DFT results

Compound, Case, Theory, Remark, Result
the gas-phase protolysis GeH2(OH)2 + H2O → GeH(OH)3 + H2, -, PBE0-D3(BJ)//ωB97X-D3(BJ), the same calculation in ωB97M-V missed its lab check on activation energies, "activation enthalpy at 298 K (from separated reactants, singlet path) 139.1 kJ/mol"
the gas-phase abstraction Ru(cymene)(chd) + OH → Ru(cyclo[CH2CHCHCHCHCH])(cymene) + H2O, "chd: 1,3-cyclohexadiene, cymene: p-cymene", r2SCAN-D4//ωB97X-D3(BJ), the same calculation in ωB97M-V missed its lab check on activation energies, "activation enthalpy at 298 K (from separated reactants, doublet path) -32.1 kJ/mol"
the gas-phase abstraction MoHCp(CO)3 + Cl → MoCp(CO)3 + HCl, -, PBE0-D3(BJ)//ωB97X-D3(BJ), the same calculation in ωB97M-V missed its lab check on activation energies, "activation enthalpy at 298 K (from separated reactants, doublet path) -96.6 kJ/mol"
gas-phase protolysis Ir(CH2CHCHCH2)Cp + N2H4 → Ir(CH2CHCHCH2)(NH2NH) + CpH, -, ωB97M-V//ωB97X-D3(BJ), this method missed its lab check on activation energies; the saddle lies below the separated products, "activation enthalpy at 298 K (from separated reactants, singlet path) 144.0 kJ/mol"
Si(CH3)4 + PH3 → CH3Si(CH3)2PH2 + CH4 (gas-phase protonolysis), -, ωB97M-V//ωB97X-D3(BJ), this method missed its lab check on activation energies, "activation enthalpy at 298 K (from separated reactants, singlet path) 287.7 kJ/mol"
gas-phase abstraction Ir(EtCp)(CO)2 + O → Ir(cyclo[C(CHCH3)CHCHCHCH])(CO)2 + OH, -, PW6B95-D3(BJ)//ωB97X-D3(BJ), the same calculation in ωB97M-V missed its lab check on activation energies, "activation enthalpy at 298 K (from separated reactants, triplet path) -42.1 kJ/mol"
gas-phase ligand exchange Ta((CH3)3CN)(N(CH3)2)3 + SiH2Cl2 → TaH((CH3)3CN)(N(CH3)2)2 + SiHCl2N(CH3)2, -, PW6B95-D3(BJ)//ωB97X-D3(BJ), not checked against measurements; the saddle lies below the separated products, "activation enthalpy at 298 K (from separated reactants, singlet path) 16.2 kJ/mol"
Al(CH3CH(CH3)O)(CH3O)(CH3) + CH3OH → Al(CH3CH(CH3)O)(CH3O)2 + CH4 (gas phase), -, PW6B95-D3(BJ)//ωB97X-D3(BJ), the same calculation in ωB97M-V missed its lab check on activation energies, "activation enthalpy at 298 K (from separated reactants, singlet path) -10.5 kJ/mol"